DFT results

compound; symmetry; functional; result
BaBiAs; #12; r²SCAN+rVV10; "closest As–As contact distance 2.70 angstrom; distance between the nearest bismuth and arsenic atoms 2.77 angstrom; distance between the nearest barium and arsenic atoms 3.33 angstrom"
Ca3Ni4In2; #12; DFT (r2SCAN); "shear modulus μ 23.6 GPa; modulus of elasticity in tension 63.4 GPa; Poisson ratio (ν) 0.34; calculated density 5.30 g/cm3; bulk modulus −V(∂P/∂V) 64.1 GPa; universal anisotropy factor AU 0.79"
HfPt2Zn; #225; DFT (r2SCAN); "unscreened Drude plasma energy 6.58 eV; energy of the lowest plasmon mode 13.66 eV; plasmonic quality factor −ε1/ε2 at 633 nm 2.0; solar absorptance αs (opaque) 31 %; luminous transmittance of a 10 nm thick film 61 %; absorptive part ε2 of the interband dielectric function averaged from 800 to 2500 nm 42"
Na2FeIO6; #14; DFT (r2SCAN); "electron mass 10° off the [10−1] direction 0.92 m₀; effective mass of electrons along the crystallographic b axis 1.1 m₀; electron mass 26° off the [101] direction 1.1 m₀"